At the CHGNet 0.3.0 (machine-learned potential) level, monoclinic Ge3Si3N8 (space group Pm, No. 6) (-1.5% uniaxial strain along [100]) shows a volume of 11.6 Å³ per atom.
At the DFT (PBEsol) level, tetragonal NaLaHfSnO6 (space group I-4, No. 82) (-1.6% uniaxial strain along [110]) shows a volume of 12.9 Å³ per atom.
At the PET-OMAD-S (machine-learned potential) level, trigonal Mg3Hg2ZnSe6 (space group P3m1, No. 156) (remark: without LO-TO splitting) shows a top optical phonon of 302 cm⁻¹.
According to r2SCAN meta-GGA, hexagonal HfTaN2 (space group P-6m2, No. 187) has a volume of 11.0 Å³ per atom.